First-principles data

formula & case & theory & remark & initial-state Hf 4f7/2 chemical shift referenced to the substrate signal [eV] \\
\hline
fluorinated (-111) surface of monoclinic HfO2 with 18.3 F atoms per nm² & surface Hf atom (bonded to 4 F and 4 O; 2.2 Å below the adsorbate-free surface's top heavy atom) beside intact adsorbed SiH2(NHtBu)2, surface coverage 0.76 nm⁻² & r2SCAN ΔSCF on r2SCAN+rVV10 geometries & its lab check passed, but had no case like this; the surface is metastable, as it has a lower form; a bond of the surface opens; less sure for a transition metal in a compound & 0.67 \\